DFT results

Formula; Symmetry; Case; Functional; Remark; Result; experiment
LiHS; Pmc21; -; HSE06@PBE; -; calculated lowest direct band-gap energy E_dir 4.556 eV; -
Pb3P2O8; C2/m; -; TM; -; calculated lowest direct band-gap energy E_dir 3.593 eV; -
Sn5S2Se2Te; R3m; -0.8% biaxial strain in the (10-10) plane; r2SCAN; doubtful: the cells may differ in a second way, such as a distortion that only some of them made, so their differences needn't come from the stated change; calculated lowest direct band-gap energy E_dir 0.210 eV; -
ZrNaPO5; C2/c; +3.6% biaxial strain in the (001) plane; DD-r²SCANH; -; "calculated lowest direct band-gap energy E_dir 7.429 eV; median optical excitation energy 13.60 eV"; -
PtSn2HfSe8; P2/m; -; PBE0; -; calculated lowest direct band-gap energy E_dir 1.706 eV; -
NaIBr; Cm; -; HSE06; -; calculated lowest direct band-gap energy E_dir 1.741 eV; -
half-Heusler titanium cobalt antimonide; -; -; PBE0; -; calculated lowest direct band-gap energy E_dir 3.271 eV; -
CuBSSe; Cc; at 4 GPa; HSE06; -; "calculated lowest direct band-gap energy E_dir 2.287 eV; harmonic mean of the directional hole effective masses 0.370 mₑ"; -
GaAlHgSe2Te2; C2; -; PBE0; -; calculated lowest direct band-gap energy E_dir 2.426 eV; -
AgLaSrSe3; C2/m; +1.5% biaxial strain in the (010) plane, other dimensions held; HSE06; -; "calculated lowest direct band-gap energy E_dir 1.816 eV; ΔE vs. the undeformed cell 3.963 meV/atom; mean in-plane normal stress in the tension-positive convention 1.455 GPa"; -
AlCsS2; C2/c; on the lattice of CsAlSe2; PBEsol; -; calculated lowest direct band-gap energy E_dir 3.133 eV; -
cubic yttrium oxide; -; -; HSE06; -; calculated lowest direct band-gap energy E_dir 5.687 eV; band gap 5.6 eV (approximate value)
beta-SnS; Cmcm; -1% biaxial strain in the (010) plane; HSE06; -; "calculated lowest direct band-gap energy E_dir 1.257 eV; harmonic mean of the directional hole effective masses 0.129 mₑ"; "unstrained SnS (orthorhombic, Pnma): hole mass 0.95 m_e (density-of-states); unstrained SnS (α, orthorhombic): smallest direct gap 1.3 eV"
SnMg2GeS6; R3; -; MGGAC; -; calculated lowest direct band-gap energy E_dir 2.196 eV; -
PdNiK4Te4; C2/m; -; r²SCAN50; -; calculated lowest direct band-gap energy E_dir 3.981 eV; -
C8H8O2Te2; P-1; -; N12-SX; -; calculated lowest direct band-gap energy E_dir 1.258 eV; -
PtCdLa2O6; R-3; -; vdW-DF2; -; calculated lowest direct band-gap energy E_dir 1.933 eV; -
3R-indium monoselenide; -; +2% uniaxial strain along [1-100], other dimensions held; HSE06+D3; -; "calculated lowest direct band-gap energy E_dir 1.051 eV; ΔE vs. the undeformed cell 2.446 meV/atom; uniaxial stress (tension positive) 1.319 GPa"; unstrained InSe (rhombohedral, R3m): smallest direct gap 1.35 eV
Pb3Cd3S2Se4; P3m1; -; HSE06; -; "calculated lowest direct band-gap energy E_dir 2.106 eV; harmonic mean of the directional hole effective masses 1.027 mₑ"; -
ordered InP0.375Sb0.625; Cm; Cm order with 42% unlike pairs; r²SCAN50; -; calculated lowest direct band-gap energy E_dir 2.318 eV; -
Zn2Sb2O7; C2/m; +1.2% uniaxial strain along [001]; GW (G0W0 from HSE06); -; calculated lowest direct band-gap energy E_dir 4.537 eV; -
Hf2Pt2S3Se5; P3m1; -; HSE12s; -; calculated lowest direct band-gap energy E_dir 1.622 eV; -
PbAuSeF; P4/nmm; on the lattice of AgPbSeF; optB88-vdW; -; calculated lowest direct band-gap energy E_dir 0.938 eV; -
C2HCl5; P21/c; -; LDA; -; calculated lowest direct band-gap energy E_dir 4.689 eV; -